formula	space group	theory	reciprocal of the direction-averaged inverse hole effective mass [mₑ]
ZrGeSi4N8	Pm	LDA	1.163